DFT results

* monoclinic HfO2 in P21/c, N on O's site next to N on O's site, on the O site with 3 Hf neighbours at a mean 2.08 Å and the O site with 3 Hf neighbours at a mean 2.08 Å, net spin 1 μB at charge +1 and 0 μB at charge 0: HISS (remark: it has rearranged away from the named sites; one charge is never the lowest (negative U); the host also self-traps holes; such values missed their lab check) emission width at 0 K (hole capture at charge 0) 0.57 eV